Simulation summary

| compound | system | theory | shortest nonbonded O···In distance between adsorbate O and surface In [angstrom] | largest change in nitrogen-oxygen bond length on adsorption [angstrom] | maximum adsorption-induced N–N bond length change [angstrom] |
|---|---|---|---|---|---|
| N2O on the bare In2O3(111) surface, bixbyite structure | molecular adsorbate, areal density 0.56 nm⁻² | r²SCAN+rVV10 | 2.81 | 0.015 | -0.007 |